Simulation summary

Formula & Space group & Case & Theory & Result \\
\hline
LaPd2GaGe & P4/nmm & neutral C interstitial, 30-atom cell & PBEsol & DOS within ~0.4 eV of EF 0.594 states/eV per atom \\
SrAuSi & P63/mmc & neutral Si vacancy, 24-atom cell & r²SCAN & DOS within ~0.4 eV of EF 0.504 states/eV per atom \\
Zr2WTi2C5 & No. 160 & neutral V_W, 40-atom cell & BEEF-vdW & DOS within ~0.4 eV of EF 0.252 states/eV per atom \\
CaLa2Pd2 & P4/mbm & neutral Ca interstitial, 30-atom cell & r²SCAN & DOS within ~0.4 eV of EF 0.831 states/eV per atom \\
La3Co2Sn7 & No. 10 & Ni_Co, 1 in 4 & r²SCAN & DOS within ~0.4 eV of EF 0.565 states/eV per atom \\
Ta8V8Fe5Co3 & P422 & - & HSE06 & DOS within ~0.4 eV of EF 0.723 states/eV per atom; mixing energy relative to TaVCo and TaVFe in the P4/nbm structure 1.929 meV atom⁻¹ \\
Hf3ZrN & No. 221 & - & r²SCAN & DOS within ~0.4 eV of EF 0.810 states/eV per atom; shear modulus (VRH average) 80.92 GPa; modulus of elasticity (Hill average) 205.4 GPa; elastic stiffness coefficient c11 226.5 GPa; elastic stiffness coefficient c12 108.9 GPa; elastic stiffness coefficient c44 100.2 GPa \\
Sc6IrTe2 & No. 157 & Sn_Ir, 1 in 6 & HISS & DOS within ~0.4 eV of EF 0.660 states/eV per atom \\